First-principles data

clean (110) surface of molybdenum in comparison with amorphous SiO₂ bearing 4.1 OH per square nanometer, initial uptake of bis(acetylacetonato)dicarbonylruthenium with no inhibitor, precursor pressure of 10 Pa | transition-state theory on rev-vdW-DF2//r2SCAN+rVV10 (no better than guessing on published processes) (remark: this method missed its lab check on sticking probabilities; first steps on ideal surfaces, not a film's selectivity; one patch of a glass that a learned potential made; the limits are for a further step that takes 1 s or no time; the slab has a lower form; this approach missed its lab check on selectivity; uptake on Mo(110) may be too high; uptake on SiO2 is rough) | lower limit of log10 of the uptake rate on Mo(110) over that on SiO2 (150 °C): 6.8 | upper limit of log10 of the uptake rate on Mo(110) over that on SiO2 (150 °C): 12.8